Simulation summary

- (211)-oriented Rb<sub>3</sub>YF<sub>6</sub> surface (space group I4/mmm): r2SCAN meta-GGA (remark: perhaps lowered by a distortion) surface energy σ 0.10 J/m²
- (10-13)-oriented NaPd<sub>3</sub>B surface (space group P6/mmm): r2SCAN meta-GGA surface energy σ 1.30 J/m²
- (10-10)-oriented wurtzite zinc sulphide surface: r²SCAN+rVV10 surface energy σ 0.64 J/m²
- (001)-oriented MgTa<sub>2</sub>N<sub>4</sub> surface (space group Cmcm): r2SCAN meta-GGA surface energy σ 1.47 J/m²
- ilmenite-type MgGeO3 (space group R-3), (11-26) surface: r2SCAN meta-GGA surface energy σ 1.41 J/m²
- (130)-oriented AlSbI<sub>6</sub> surface (space group C2/m): r²SCAN+rVV10 surface energy σ 0.13 J/m²
- (0001)-oriented Li<sub>4</sub>Sn<sub>3</sub>Se<sub>8</sub> surface (space group R-3m): r2SCAN meta-GGA surface energy σ 0.25 J/m²
- Hg7In32TcSe24 (space group P1), (001)-oriented surface: r²SCAN+rVV10 surface energy σ 0.42 J/m²
- (20-1)-oriented In<sub>7</sub>BSe<sub>20</sub> surface (space group Cm): r²SCAN+rVV10 surface energy σ 0.15 J/m²
- (10-14)-oriented calcium arsenide surface (space group R-3c): r2SCAN meta-GGA surface energy σ 0.73 J/m²
- (001)-oriented PrUTe<sub>6</sub> surface (space group Amm2): r²SCAN+D4 surface energy σ 0.15 J/m²
- (0001)-oriented Ti<sub>2</sub>HgN surface (space group P6<sub>3</sub>/mmc): r2SCAN meta-GGA surface energy σ 1.82 J/m²